DFT results

compound & functional & net Bader charge on the adsorbate [e] & work function change on adsorption (one adsorbate per 1.16 nm²) [eV] & highest harmonic wavenumber of the adsorbate [cm-1] \\
\hline
CHCHCCHCHCO* on Rh(100) & rev-vdW-DF2 & -0.90 & -0.60 & 3025 \\